Simulation summary

Task: estimate the r2SCAN meta-GGA result for Br hopping between interstitial positions in cubic NW in Pm-3m, no. 221 (at rest Br takes a site of N and pushes that atom out, at the highest saddle for diffusion in three dimensions, Br next to 5 N and 2 W).
Answer: vibrational energy ħω of Br in the fixed host (lowest of three modes) 23 meV, vibrational energy ħω of Br in the fixed host (middle of three modes) 25 meV and vibrational energy ħω of Br in the fixed host (highest of three modes) 33 meV